Computed values

* O atom in an interstitial position near the boundary between monoclinic HfO2(001) and amorphous SiO2, 0.1 Å into the monoclinic HfO2 from interface 1, bonded to 1 O at charge +2, bonded to 2 Si at charge -2: HSE06 (remark: one site in one model; includes a wider rearrangement of the stack; not converged with the cell's size; its depth differs with its charge; this method missed its lab check; includes rebonding) vertical -1→-2 transition level above the VBM of monoclinic HfO2 4.63 eV, relaxation energy after the vertical transition from charge -1 to -2 2.59 eV, vertical -2→-1 transition level above the VBM of monoclinic HfO2 0.37 eV, relaxation energy after the vertical transition from charge -2 to -1 1.67 eV, configuration-coordinate difference ΔQ between the -1 and -2 charge states 14.1 amu^½ Å